Computed values

1. amorphous SiO2 with 4.1 OH per nm², MoO2Cl2 adsorbed on a full inhibitor layer of dichlorodimethylsilane (bound by SiMe2Cl2 + H* → SiC2H6Cl* + HCl; 2.8 per nm²), 1.45 nm² cell: r²SCAN+rVV10 (remark: not checked against measurements; one patch of a glass that a learned potential made; the slab has a lower form) molecular adsorption energy (negative if bound) -0.44 eV